Calculated properties

compound & symmetry & system & method & remark & γ_surf [J m-2] & experimental value \\
\hline
(0001) hexagonal TaSi2 surface & - & 10.9 Å thick film & PBE & doubtful: it includes the strain energy of another functional's geometry & 2.33 & - \\
(11-20) WTaN2 surface & P3m1 & 4.5 Å thick film & PBEsol & - & 1.59 & - \\
(1 1 0) zinc-blende ZnS surface & F-43m & 3.8 Å thick film & r2SCAN+rVV10 & doubtful: it includes the strain energy of another functional's geometry & 0.56 & - \\
BaClBr & P4/nmm & (100) surface, 9.9 Å film & SCAN & doubtful: it includes the strain energy of another functional's geometry & 0.25 & - \\
Pb4SSeTe2 & C2/m & (010) surface, 8.8 Å film & PET-OMAD-S (machine-learned potential) & - & 0.32 & - \\
(1 0 0) rutile RuO2 surface & - & 4.5 Å thick film & PBEsol & - & 1.71 & - \\
NbW & Cmmm & (010) surface, 6.7 Å film & PET-MAD-S 1.6 (machine-learned potential) & - & 2.85 & - \\
(0 0 1) MnP-type PtSi surface & - & 12.0 Å thick film & PBE & - & 1.44 & - \\
(1 0 0) C54-TiSi2 surface & - & 4.8 Å thick film & PET-MAD-S 1.6 (machine-learned potential) & - & 2.09 & - \\
TiAl & P-6m2 & (11-20) surface, 5.8 Å film & LDA & doubtful: it includes the strain energy of another functional's geometry & 1.69 & - \\
MgZr & R-3m & (11-20) surface, 6.1 Å film & PBEsol & - & 1.45 & - \\
galena (PbS) & - & (1 1 0) facet, 14.6 Å thick film & LDA & - & 0.59 & - \\
(1 0 1) TiSb2 surface & I4/mcm & 8.7 Å thick film & LDA & doubtful: it includes the strain energy of another functional's geometry & 1.14 & - \\
YTiGe & P4/nmm & (100) surface, 6.0 Å film & PET-OMat-S (machine-learned potential) & - & 1.49 & - \\
(0 0 1) Al2NiCo surface & P2_1 & 9.1 Å thick film & r2SCAN & doubtful: it includes the strain energy of another functional's geometry & 2.71 & - \\
Sc4AlN5 & I4/m & (110) surface, 19.6 Å film & PBEsol & - & 2.17 & - \\
(1 0 0) TiSiO4 surface & Cmmm & 6.3 Å thick film & PBE & - & 0.36 & - \\
(1 1 0) NiCoFe2 surface & P4/mmm & 6.1 Å thick film & LDA & doubtful: it includes the strain energy of another functional's geometry & 2.50 & - \\
(0 1 0) InCu2LaO4 surface & C2/m & 5.5 Å thick film & SevenNet-l3i5 (machine-learned potential) & - & 0.67 & - \\
(1 0 0) AlIn2Sc3N6 surface & C2/m & 4.8 Å thick film & PET-MAD-S 1.6 (machine-learned potential) & - & 2.36 & - \\
(11-20) ordered HgS0.5Te0.5 surface & P3m1 & 8.8 Å thick film & PBEsol & - & 0.10 & - \\
white tin (Sn) & - & (1 0 0) facet, 11.9 Å thick film & MACE-MPA-0 (machine-learned potential) & - & 0.36 & Sn (I41/amd): mean surface energy 0.68 J/m² (at the melting point) \\
(0 1 0) ordered PtGe0.5Si0.5 surface & P2_1/m & 3.7 Å thick film & PET-OMAD-S (machine-learned potential) & - & 1.16 & - \\
(1 1 0) orthorhombic SnS surface & Pnma & 7.6 Å thick film & MS2 & - & 0.36 & - \\